PbSb2O6-type MnSb₂O₆; RPA@r²SCAN; formation energy: -1.70 eV/atom